{"compound": "Ti5Nb", "space_group": "Pmm2", "system": "-2% biaxial strain in the (001) plane", "method": "PBEsol", "longest center-to-vertex distance in the Ti coordination polyhedron [Å]": 3.048, "ε⊥ (normal to the (001) plane) [%]": 1.680}
{"compound": "Ti₃CN₂", "space_group": "P3̄m1, no. 164", "system": "(0001) biaxial strain, ε = +0.8%", "method": "PBE", "ε⊥ (normal to the (0001) plane) [%]": -0.469}